DFT results

crystal, space group, method, computed direct band gap [eV]
Sb2Si2O7, P-3m1, HSE, 4.76
rhombohedral As2 B1 K3, R-3c, r2SCAN+rVV10, 2.19
tetragonal KICl4 (potassium tetrachloroiodate(III)), P4/mcc, HSE, 3.18
orthorhombic Cd1 Na1 Sb1, Pnma, r²SCAN, 0.43